## YBiS₃ [P2₁/m]
r2SCAN shifted to the HSE06 gap+SOC results
long-wavelength refractive index: 2.79
electronic part of the relative permittivity (εel): 7.81
refractive index at 589 nm: 3.26
long-wavelength birefringence: 0.295
optical anisotropy Δn (589 nm): 0.575
E_onset (direct absorption, α = 1/μm): 2.18 eV

## TlPb₂InF₈ [P2/m]
r2SCAN shifted to the HSE06 gap results
long-wavelength refractive index: 1.77
electronic part of the relative permittivity (εel): 3.14
refractive index at 589 nm: 1.81
long-wavelength birefringence: 0.037
optical anisotropy Δn (589 nm): 0.042
Abbe number: 31

## K2Ni3Se4 [Fmmm]
r2SCAN shifted to the HSE06 gap results
long-wavelength refractive index: 2.59
electronic part of the relative permittivity (εel): 6.73
refractive index at 589 nm: 3.11
long-wavelength birefringence: 0.087
optical anisotropy Δn (589 nm): 0.220
E_onset (direct absorption, α = 1/μm): 2.09 eV

## TlWH₂Cl₈ [P1̄]
r2SCAN+U+rVV10 shifted to the HSE06 gap results
long-wavelength refractive index: 2.12
electronic part of the relative permittivity (εel): 4.48
refractive index at 589 nm: 2.31
long-wavelength birefringence: 0.174
optical anisotropy Δn (589 nm): 0.258
E_onset (direct absorption, α = 1/μm): 1.44 eV

## AgGeF6 [P-1]
r2SCAN shifted to the HSE06 gap results
long-wavelength refractive index: 1.59
electronic part of the relative permittivity (εel): 2.51
refractive index at 589 nm: 1.62
long-wavelength birefringence: 0.166
optical anisotropy Δn (589 nm): 0.199
Abbe number: 18

## Mn3Cr2V(PO4)6 [P1]
r2SCAN+U shifted to the HSE06 gap results
long-wavelength refractive index: 2.04
electronic part of the relative permittivity (εel): 4.14
refractive index at 589 nm: 2.00
long-wavelength birefringence: 0.036
optical anisotropy Δn (589 nm): 0.140
E_onset (direct absorption, α = 1/μm): 1.44 eV

## Na₂Ti₉O₁₉ [C2/m]
r2SCAN shifted to the HSE06 gap results
long-wavelength refractive index: 2.19
electronic part of the relative permittivity (εel): 4.80
refractive index at 589 nm: 2.27
long-wavelength birefringence: 0.061
optical anisotropy Δn (589 nm): 0.069
Abbe number: 21

## InSnF₃ [P2₁/m]
r2SCAN+rVV10 shifted to the HSE06 gap results
long-wavelength refractive index: 2.16
electronic part of the relative permittivity (εel): 4.66
refractive index at 589 nm: 2.39
long-wavelength birefringence: 0.381
optical anisotropy Δn (589 nm): 0.709
E_onset (direct absorption, α = 1/μm): 2.54 eV

## Ba2Sr3Nb10O30 [P1]
r2SCAN shifted to the HSE06 gap results
long-wavelength refractive index: 2.16
electronic part of the relative permittivity (εel): 4.65
refractive index at 589 nm: 2.23
long-wavelength birefringence: 0.076
optical anisotropy Δn (589 nm): 0.088
Abbe number: 23
measured: Sr0.6Ba0.4Nb2O6 (alloy): refractive index = 2.31 (at 632.8 nm, polycrystalline sol-gel film on fused silica, ellipsometry)

## Cs₂NaNbF₆ [Fm3̄m]
r2SCAN shifted to the HSE06 gap results
long-wavelength refractive index: 1.55
electronic part of the relative permittivity (εel): 2.39
refractive index at 589 nm: 1.56
E_onset (direct absorption, α = 1/μm): 4.14 eV
calculated blueshift of the absorption onset from the bandgap: 1.85 eV
E_onset (direct absorption, α = 10/μm): 8.22 eV

## Ba₃MgPa₂O₉ [P3̄m1]
r2SCAN shifted to the HSE06 gap+SOC results
long-wavelength refractive index: 1.95
electronic part of the relative permittivity (εel): 3.79
refractive index at 589 nm: 1.98
long-wavelength birefringence: 0.015
optical anisotropy Δn (589 nm): 0.016
Abbe number: 43

## Li4ZnSe3 [Cc]
r2SCAN shifted to the HSE06 gap results
long-wavelength refractive index: 2.16
electronic part of the relative permittivity (εel): 4.65
refractive index at 589 nm: 2.26
long-wavelength birefringence: 0.009
optical anisotropy Δn (589 nm): 0.024
Abbe number: 14